r2SCAN predicts that Y2MgNi2 in Cmmm has an ε″ (interband, 3 eV) of 11 and an ε″ (interband, 5 eV) of 4.6.
r2SCAN predicts that Mg3Rh2 in I4/mmm has an ε″ (interband, 0.5 eV) of 30, an ε″ (interband, 0.75 eV) of 30, an ε″ (interband, 1 eV) of 18, an ε″ (interband, 1.25 eV) of 18, an ε″ (interband, 1.5 eV) of 21 and an ε″ (interband, 2 eV) of 12.
r2SCAN predicts that RuRhPt2 in Cm has an ε″ (interband, 3 eV) of 15 and an ε″ (interband, 5 eV) of 4.6.
r2SCAN predicts that NdFe2Ge2 in I4/mmm has an ε″ (interband, 3 eV) of 10 and an ε″ (interband, 5 eV) of 11.
r2SCAN gives Au3GaSn in P21/m an ε″ (interband, 0.5 eV) of 86, an ε″ (interband, 0.75 eV) of 58, an ε″ (interband, 1 eV) of 43, an ε″ (interband, 1.25 eV) of 42, an ε″ (interband, 1.5 eV) of 32 and an ε″ (interband, 2 eV) of 20.
r2SCAN gives Sr2CaPt2 in P4/mbm an ε″ (interband, 3 eV) of 7.8 and an ε″ (interband, 5 eV) of 5.5.
r2SCAN gives Y2Co2Zn in Immm an ε″ (interband, 0.5 eV) of 37, an ε″ (interband, 0.75 eV) of 31, an ε″ (interband, 1 eV) of 26, an ε″ (interband, 1.25 eV) of 28, an ε″ (interband, 1.5 eV) of 25 and an ε″ (interband, 2 eV) of 19.
r2SCAN predicts that Th3Ni5 in P-62m has an ε″ (interband, 0.5 eV) of 102, an ε″ (interband, 0.75 eV) of 41, an ε″ (interband, 1 eV) of 40, an ε″ (interband, 1.25 eV) of 31, an ε″ (interband, 1.5 eV) of 24 and an ε″ (interband, 2 eV) of 22.
r2SCAN gives alpha-PdSn2 an ε″ (interband, 3 eV) of 14 and an ε″ (interband, 5 eV) of 7.3.
r2SCAN predicts that CuZn2Ga8 in P4/mmm has an ε″ (interband, 3 eV) of 6.9 and an ε″ (interband, 5 eV) of 1.9.
r2SCAN gives CaAl2Ge2 in P63/mmc an ε″ (interband, 0.5 eV) of 0.27, an ε″ (interband, 0.75 eV) of 0.54, an ε″ (interband, 1 eV) of 0.92, an ε″ (interband, 1.25 eV) of 2.0, an ε″ (interband, 1.5 eV) of 7.0 and an ε″ (interband, 2 eV) of 7.7.
r2SCAN predicts that Mg2NiZn in Imm2 has an ε″ (interband, 3 eV) of 15 and an ε″ (interband, 5 eV) of 3.9.
r2SCAN gives W2Fe3Co in P63/mmc an ε″ (interband, 0.5 eV) of 98, an ε″ (interband, 0.75 eV) of 68, an ε″ (interband, 1 eV) of 45, an ε″ (interband, 1.25 eV) of 39, an ε″ (interband, 1.5 eV) of 36 and an ε″ (interband, 2 eV) of 33.
r2SCAN predicts that Hf4C2Se in R-3m has an ε″ (interband, 0.5 eV) of 1.6, an ε″ (interband, 0.75 eV) of 12, an ε″ (interband, 1 eV) of 31, an ε″ (interband, 1.25 eV) of 31, an ε″ (interband, 1.5 eV) of 28 and an ε″ (interband, 2 eV) of 16.
r2SCAN predicts that MoMn2PtN in P4/mmm has an ε″ (interband, 3 eV) of 12 and an ε″ (interband, 5 eV) of 9.5.
r2SCAN gives SrMg7Ag5 in Imm2 an ε″ (interband, 0.5 eV) of 138, an ε″ (interband, 0.75 eV) of 62, an ε″ (interband, 1 eV) of 34, an ε″ (interband, 1.25 eV) of 17, an ε″ (interband, 1.5 eV) of 11 and an ε″ (interband, 2 eV) of 5.6.
r2SCAN predicts that Sc2HfNi4Ge4 in Immm has an ε″ (interband, 3 eV) of 14 and an ε″ (interband, 5 eV) of 10.
r2SCAN gives Ti2Co in Cmcm an ε″ (interband, 0.5 eV) of 56, an ε″ (interband, 0.75 eV) of 49, an ε″ (interband, 1 eV) of 46, an ε″ (interband, 1.25 eV) of 41, an ε″ (interband, 1.5 eV) of 35 and an ε″ (interband, 2 eV) of 25.
r2SCAN predicts that SrMg2Au3 in Cmcm has an ε″ (interband, 3 eV) of 6.3 and an ε″ (interband, 5 eV) of 4.1.
r2SCAN predicts that ThOs2B2 in Fddd has an ε″ (interband, 3 eV) of 16 and an ε″ (interband, 5 eV) of 12.
r2SCAN predicts that Y3Pd12Sb in P4/mmm has an ε″ (interband, 0.5 eV) of 44, an ε″ (interband, 0.75 eV) of 33, an ε″ (interband, 1 eV) of 27, an ε″ (interband, 1.25 eV) of 21, an ε″ (interband, 1.5 eV) of 20 and an ε″ (interband, 2 eV) of 18.
r2SCAN predicts that Ti4Al3 in P6/mmm has an ε″ (interband, 3 eV) of 10 and an ε″ (interband, 5 eV) of 9.9.
r2SCAN predicts that CrSbS2 in R-3m has an ε″ (interband, 0.5 eV) of 0.81, an ε″ (interband, 0.75 eV) of 0.90, an ε″ (interband, 1 eV) of 2.7, an ε″ (interband, 1.25 eV) of 7.3, an ε″ (interband, 1.5 eV) of 8.3 and an ε″ (interband, 2 eV) of 10.
r2SCAN gives Sr3Rh4Sn13 in Pm-3n an ε″ (interband, 3 eV) of 18 and an ε″ (interband, 5 eV) of 7.0.